DFT results

interstitial hydrogen near the interface between amorphous ZrO2 and the underlying amorphous Al2O3, within amorphous ZrO2, 5.8 Å off interface 2, attached to 1 O in charge state q = +1, to 2 Zr in charge state q = -1 by DFT-HSE06 (remark: one site in one model; the H stays a proton, with its electrons on the stack's own atoms; this method missed its lab check) → Fermi contact coupling of 91Zr at the atom carrying the most spin, charge state 0 -11.3 MHz